First-principles data

Task: estimate the r2SCAN result for La2PtSn2 (C2/m).
Answer: unit cell dimension a 11.44 Å, b-axis lattice constant 4.710 Å, lattice parameter c 11.57 Å, ρ_calc 8.573 g/cm3, mean nearest-neighbor separation 2.931 Å and β (conventional cell) 118.0 °

Task: estimate the HSE06 result for As at the P position (As_P) in wurtzite-derived Mg2PN3 (12.5% As).
Answer: unit cell dimension a 9.741 Å, b-axis lattice constant 5.656 Å, lattice parameter c 4.745 Å, avg. dopant–NN distance (4 neighbors) 1.774 Å and relative change in volume per atom 1.364 %

Task: estimate the HSE06 result for Co substituting for Si in SiN2 (Pa-3) (1 in 16).
Answer: unit cell dimension a 4.426 Å, avg. dopant–NN distance (6 neighbors) 1.912 Å and relative change in volume per atom 0.352 %

Task: estimate the r2SCAN+D3(BJ) result for N at the Se position (N_Se) in 2H-niobium diselenide (P6_3/mmc) (1 in 16).
Answer: unit cell dimension a 3.433 Å, lattice parameter c 12.89 Å, avg. dopant–NN distance (3 neighbors) 2.018 Å and relative change in volume per atom -1.442 %

Q: What does r2SCAN give for Si at the Sn position (Si_Sn) in hexagonal Mn3Sn (1 in 6)?
A: The unit cell dimension a is 5.685 Å, the lattice parameter c is 4.562 Å, the avg. dopant–NN distance (12 neighbors) is 2.755 Å and the relative change in volume per atom is -3.602 %.

Q: What does r2SCAN give for vacancy-ordered double perovskite Rb2ZrCl6 (Fm-3m)?
A: The unit cell dimension a is 10.22 Å.
Experiment gives it a = 10.2 Å (K2PtCl6 type (J1_1)).

Task: estimate the r2SCAN result for CoNiInSb (P2_1).
Answer: unit cell dimension a 4.899 Å, b-axis lattice constant 4.977 Å, lattice parameter c 5.181 Å, ρ_calc 9.353 g/cm3, mean nearest-neighbor separation 2.529 Å and β (conventional cell) 95.41 °

Q: What does r2SCAN give for Cd at the Ir position (Cd_Ir) (next to 3 Ir and 7 Si) in Ir4Si5 (P2_1/m) (1 in 16)?
A: The unit cell dimension a is 5.901 Å, the b-axis lattice constant is 3.684 Å, the lattice parameter c is 12.36 Å, the avg. dopant–NN distance (10 neighbors) is 2.729 Å and the relative change in volume per atom is 1.513 %.